According to HSE06, on the structure from r2SCAN+rVV10, of the electrons alone, at long wavelengths, tetragonal KAg₂P (potassium silver phosphide) in P4/nmm, no. 129 has a n_HSE06 of 2.736 and a Δn (HSE06) of 0.891.